First-principles data

We ran PBEsol on the (101) surface of Sr3Co2O4Cl2 (I4/mmm, No. 139) (film thickness 3.8 Å) and found that its work function is 4.59 eV.

We ran PBEsol on the (001) surface of PuSb (Fm-3m) (15.4 Å film) and found that its work function is 4.09 eV.

When a film, in (111) orientation, of La6CSb2 (~12 Å thick, indexed on the ordered crystal's axes, outermost La replaced by Sm) is calculated with PBEsol, the work function is 2.82 eV.

When the (001) surface of Au4Ag3In2 (C2/m, No. 12) (film thickness 8.4 Å) is calculated with rev-vdW-DF2, the work function is 4.66 eV.

We ran vdW-DF-cx on the (110) surface of PdNiZnIn (F-43m, No. 216) (film thickness 4.3 Å) and found that its work function is 4.53 eV.

We ran r2SCAN on the (11-20) surface of SrScPt2Ga2 (P-3m1, No. 164) (film thickness 8.8 Å) and found that its work function is 3.61 eV.

We ran HSE06 on the (010) surface of Zr2Ti3Si4 (P21/c, No. 14) (film thickness 10.2 Å) and found that its work function is 3.15 eV.

When an isolated sheet of Nb2WS4Se2 (Cm, No. 8) (2-layer slab) is calculated with HSE06+D3(BJ) (remark: doubtful), the work function is 6.20 eV.